| formula | space group | functional | a-axis lattice constant [Å] | lattice parameter c [Å] |
|---|---|---|---|---|
| tungsten aluminum nitride (WAlN2) | P3m1, #156 | DFT (PBEsol) | 2.972 | 5.770 |